Formula; Symmetry; Theory; Density of electronic states g(E) within roughly 0.2 eV on either side of the Fermi level [states/eV per atom]; Electron spin polarization in an energy window around E_F [%]; Maximum site-projected spin moment [μB]
Ta₂Cr₃CN₄; #156; r2SCAN; 0.472; 67.07; 0.967